DFT results

compound, symmetry, theory, mean bond length between the Hg site and its 4 nearest neighbours [angstrom]
Hg3ZnSe3Te, Pm, r2SCAN meta-GGA, 2.707